Calculated properties

formula  symmetry  system  functional  remark  result
C1 Hf1 N3 Nb3  P4mm, no. 99  -  r²SCAN+SOC  -  average volume per atom 11.1 Å^3/atom
Al1 H1 N1 Na1  P63mc, no. 186  -  PBEsol  -  direction-averaged hole mass mh (harmonic mean) 1.263 m_0; arithmetic mean of the Voigt and Reuss shear moduli 56.76 GPa; Young's modulus E in the Hill approximation 138.5 GPa; C11 221.8 GPa; C12 69.35 GPa
B1 C4 Cu1 N4  P-43m, no. 215  ε_[001] = -3%, uniaxial  r2SCAN  -  static dielectric constant ε0 3.3
As2 Ga5 N2 Sb1  R3m, no. 160  biaxial ε∥ = -1%, (0001) plane  r2SCAN  -  strain perpendicular to the (0001) plane 0.433 %
Ge1 Ti1  Pnma, no. 62  -  PBEsol  without LO-TO splitting  ω_max(Γ) 311 cm⁻¹
Al2 S1 Se2  Imm2, no. 44  -  PET-MAD-S 1.6+D3(BJ) (machine-learned potential)  -  bulk modulus K 37 GPa
ZrPd2Cu  I4/mmm  -  r2SCAN  -  average volume per atom 15.5 Å^3/atom
In3GaAlN5  R3m  -  r²SCAN+D4  -  electron band mass 0.08 m_0
kesterite MgCu2SnSe4  -  -  HSE06  -  formation energy per atom -0.65 eV atom⁻¹
I6 Mn1 Na2 Sn1  R3, no. 146  -  PET-OMat-S (machine-learned potential)  -  average volume per atom 38.3 Å^3/atom
Cu1 Ir1 La1 P2  I-4m2, no. 119  -  PBEsol  -  frequency of the lowest Γ-point optical mode (negative values denote imaginary frequencies) 58.08 cm⁻¹; ab-plane electron-phonon resistivity at 300 K 94.96 μΩ·cm; phonon-limited resistivity along the c axis at 300 K 52.29 μΩ·cm; EPC constant λ 0.901; electron mean free path λ (300 K) 2.702 nm
ordered CdSe0.25Te0.75  Amm2, no. 38  -  PBEsol  -  average volume per atom 32.6 Å^3/atom
Ti6Si2C  P-62m  -  GAM  -  average volume per atom 13.6 Å^3/atom
Cu1 Sr2 Zn1  R3m, no. 160  +3.6% [11-20] uniaxial strain, lateral dimensions fixed  vdW-DF3-opt2  -  electronic DOS in a window of about ±0.2 eV centered on the Fermi energy 0.681 states/eV per atom; average electron speed at the Fermi level 4.999 10⁵ m/s
Al1 Pt3  Pm-3m, no. 221  -3.6% biaxial strain in (001), no Poisson relaxation  PBEsol  without LO-TO splitting  ω_max(Γ) 277 cm⁻¹
B1 Br1 Ca2 N2  R-3m, no. 166  fixed Ca2BN2Cl cell  PBE0  -  computed Eg^dir 5.387 eV
Ca1 O1 S3 Sr3  Amm2, no. 38  -  DSH  -  computed band gap Eg 4.65 eV
Al1 Cd1 S1 Sb1  R3m, no. 160  -  r2SCAN  -  frequency of the lowest Γ-point optical mode (negative values denote imaginary frequencies) 49.19 cm⁻¹
Rh3 Y2 Zr1  P-3m1, no. 164  -  LDA  -  average volume per atom 18.2 Å^3/atom
ordered WReTe0.5S0.5Se3  Pm, no. 6  -  HSE06  doubtful: it includes the strain energy of another functional's geometry  formation energy per atom -0.35 eV atom⁻¹
Cd5 Se6 Zn1  P31m, no. 157  -  HSE06  -  computed band gap Eg 1.65 eV
O6 Rb2 Sn1 Te1  R3, no. 146  -  PBEsol  without LO-TO splitting  ω_max(Γ) 643 cm⁻¹
P1 Rb1 Zn1  P4/nmm, no. 129  -  PET-OMat-S (machine-learned potential)  -  C44 14.10 GPa; ν_VRH 0.220; vL (polycrystal) 3.369 km/s; transverse sound velocity vt of the polycrystalline aggregate 2.019 km/s; Debye temperature (elastic) 226.6 K
Ag1 Co1 Sn4  P4/mmm, no. 123  -  HSE03  without LO-TO splitting  ω_max(Γ) 177 cm⁻¹